Calculated properties

VASP (PBEsol with hybrid band edges) gives 4H-SiC:Al,N ([Al] = 10^20.1 cm⁻³, [N] = 10^19 cm⁻³, growth temperature 1600 °C, anion share 1) a log10 of the holes per cm³ of 17.03, a log10 of the compensating charge per cm³ of 18.58 and a supersaturation of 0.368 eV.